[r2SCAN] (0001) CoAl3 surface [#194], slab thickness = 11.2 Å: WF = 3.67 eV
[LDA] (1 1 0) AgAl3 surface [#129], slab thickness = 10.2 Å: WF = 4.62 eV